* baddeleyite (ZrO2), Tc substitutional on Zr, net spin 1 μB at charge -4 and 0 μB at charge -5: r²SCAN (remark: one charge is never the lowest (negative U); such energies were too low in their lab check) vertical defect-to-conduction-band transition energy, initial charge -5 0.90 eV
* rutile TiO2 (No. 136), Ni substitutional on Ti, net spin 0 μB at charge 0 and 1 μB at charge -1: DD-r2SCAN (remark: the same atoms are lower as another defect; the spin is unsure; a lower electronic state was found; depends on the cell's size; the host also self-traps holes; such values missed their lab check) Franck-Condon photoionization energy for hole release from charge 0 1.58 eV
* wurtzite AlN (P63mc), O on N's site, net spin 1 μB at charge 0 and 0 μB at charge -1: HSE06 (remark: one charge is never the lowest (negative U); such energies were too low in their lab check) vertical defect-to-conduction-band transition energy, initial charge -1 2.15 eV, photon energy of vertical emission on hole capture at charge -1, if radiative 3.45 eV
* alpha-Al2O3 (No. 167), Si substitutional on Al, net spin 1 μB at charge 0 and 0 μB at charge -1, in a metastable form at charge -1: r²SCAN (remark: one charge is never the lowest (negative U); such energies were too low in their lab check) vertical defect-to-conduction-band transition energy, initial charge -1 2.72 eV, photon energy of vertical emission on hole capture at charge -1, if radiative 4.43 eV
* monoclinic HfO2 (No. 14), complex of a Lu substitutional on Hf and a Lu substitutional on Hf, net spin 1 μB at charge -1 and 0 μB at charge -2, in a metastable form at charge -1: r²SCAN (remark: one charge is never the lowest (negative U); the pair isn't bound at some charges; the host also self-traps holes; such energies were too low in their lab check) Franck-Condon photoionization energy for hole release from charge -1 0.61 eV
* diamond-cubic Ge (Fd-3m), As on Ge's site next to Bi on Ge's site, net spin 0 μB at charge +2 and 1 μB at charge +1: HSE06 (remark: one charge is never the lowest (negative U); the pair isn't bound at some charges; such energies were too low in their lab check) vertical defect-to-conduction-band transition energy, initial charge +1 0.50 eV, photon energy of vertical emission on hole capture at charge +1, if radiative 0.30 eV